Simulation summary

trigonal Si3N4 (space group P3) | r²SCAN | density: 3.19 g cm⁻³ | signed distance to the hull of all other phases (positive above): 24 meV/atom | crystal binding energy relative to isolated atoms: 6.00 eV atom⁻¹ [observed: Si3N4 (hexagonal): density = 3.2 g/cm³ (293 K); Si3N4 (α, P31c): cohesive energy = 3993.2 kJ/mol, or 5.9124 eV per atom]
rhombohedral Ca3SiO5 (space group R3m) | r²SCAN | density: 3.09 g cm⁻³ | signed distance to the hull of all other phases (positive above): 52 meV/atom | crystal binding energy relative to isolated atoms: 6.04 eV atom⁻¹ [observed: density = 3.139 g/cm³ (hatrurite, 298 K)]
hexagonal Ni4SiB (space group P-6) | r²SCAN | density: 7.81 g cm⁻³ | signed distance to the hull of all other phases (positive above): 33 meV/atom | crystal binding energy relative to isolated atoms: 5.30 eV atom⁻¹ | N(E_F): 0.49 per eV per atom
orthorhombic Ba3Cu2O5 (space group Cmcm) | r2SCAN+U | density: 6.08 g cm⁻³